DFT results

CdMnPdTi (Pmmm, #47) by PET-OMat-S (machine-learned potential) (remark: doubtful: it relaxed to a cell whose proportions differ from the given one's by over 8%) => formation enthalpy -0.1 eV atom⁻¹
MoNiRu2 (P4/mmm, #123) by hybrid DFT (HSE06) => formation enthalpy 0.0 eV atom⁻¹
Al7N5P2 (R3m, #160) by optPBE-vdW (remark: doubtful: it includes the strain energy of another functional's geometry) => formation enthalpy -1.1 eV atom⁻¹
NbGeO4 (I-4) by hybrid DFT (HSE06) => formation enthalpy -1.9 eV atom⁻¹
Cd2HgZnTe4 (Cm) by DFT (r2SCAN) => formation enthalpy -0.5 eV atom⁻¹
Co2Ga3Mn (P4/mmm, #123) by MS-B86bl (remark: doubtful: it includes the strain energy of another functional's geometry) => formation enthalpy -0.3 eV atom⁻¹
HfSe2 (Pca21, #29) by MACE-MPA-0+D3(BJ) (machine-learned potential) => formation enthalpy -1.2 eV atom⁻¹
ordered Mg0.875Cd0.125 (P-6m2, #187) by SCAN => formation enthalpy -0.1 eV atom⁻¹
AlCu3Ni3Pt (R3m, #160) by MACE-MPA-0 (machine-learned potential) => formation enthalpy -0.2 eV atom⁻¹
Sr2PdPtAu2Al4 (Amm2) by PET-OMat-S (machine-learned potential) => formation enthalpy -0.8 eV atom⁻¹
Ag2Mg3P2Se (P4/mmm, #123) by DFT (r2SCAN) => formation enthalpy -0.5 eV atom⁻¹
Mg2Ni2Ga3 (C2/m) by DFT (PBEsol) => formation enthalpy -0.4 eV atom⁻¹
Bi2Lu3P (P-3m1, #164) by vdW-DF (remark: doubtful: it includes the strain energy of another functional's geometry) => formation enthalpy -0.9 eV atom⁻¹
Co2CuPd2 (I4mm, #107) by hybrid DFT (HSE06) (remark: doubtful: it includes the strain energy of another functional's geometry) => formation enthalpy -0.1 eV atom⁻¹
Al5CoNi4 (P4/mmm, #123) by DFT (r2SCAN) (remark: doubtful: it includes the strain energy of another functional's geometry) => formation enthalpy -0.7 eV atom⁻¹
MoTa2Ti (Fm-3m, #225) by hybrid DFT (HSE06) (remark: doubtful: it includes the strain energy of another functional's geometry) => formation enthalpy 0.0 eV atom⁻¹